Computed values

Within DFT (PBE), a thin (010)-oriented layer of PdNiSi2 (≈11-Å-thick layer, indices in the ordered crystal's lattice basis) is found to have a density of electronic states g(E) within roughly 0.2 eV on either side of the Fermi level of 0.366 states/eV per atom.
Within WC, the (110) face of pyrite-type zinc diselenide (9.0 Å thick film) is found to have a theoretical band gap Eg of 0.81 eV.
The (10-10) surface of Ta2Nb2BC [P-3m1] (5.4 Å film) was studied in DFT-LDA, where its density of electronic states g(E) within roughly 0.2 eV on either side of the Fermi level equals 0.761 states/eV per atom.
Al substituting for Si (next to 6 Co and 3 Pd) in CoPdSi [P-62m] (1 in 9) was studied in DFT (PBEsol), where its substitution energy E_sub equals 0.99 eV.